Q: What does r²SCAN give for MnCaSe$_2$ (space group R$\bar{3}$m) (remark: not the ground state)?
A: The largest local spin magnetic moment μ$_{spin}$ is 4.601 μB.